Simulation summary

formula, space group, case, theory, result
Pd₂Co₃ intermetallic, "R-3m, no. 166", (001) plane strained biaxially by -0.8%, DFT (PBEsol), "near-Fermi-level density of states (DOS, window half-width ≈ 0.2 eV) 0.975 states/eV per atom; DOS spin polarization near EF -66.64 %; largest atomic spin magnetic moment 1.878 μ_B; total energy per atom referenced to zero strain 2.268 meV per atom; average in-plane normal stress (+ tensile, − compressive) -3.744 GPa"
TiPdZn₂ intermetallic, "P4/mmm, no. 123", keeping the TiNiZn₂ lattice, DFT (PBE), "near-Fermi-level density of states (DOS, window half-width ≈ 0.2 eV) 0.737 states/eV per atom; average band velocity magnitude at EF 3.764 10⁵ m/s"
Pt₃PdGe₂Si₂, "Pm, no. 6", -, rev-vdW-DF2, "near-Fermi-level density of states (DOS, window half-width ≈ 0.2 eV) 0.254 states/eV per atom"
hafnium zirconium carbide (Hf₂Zr₃C₅), "R-3m, no. 166", "under biaxial strain of +1% in the (10-10) plane, other dimensions fixed", DFT (PBE), "near-Fermi-level density of states (DOS, window half-width ≈ 0.2 eV) 0.151 states/eV per atom; total energy per atom referenced to zero strain 4.372 meV per atom; average in-plane normal stress (+ tensile, − compressive) 5.455 GPa"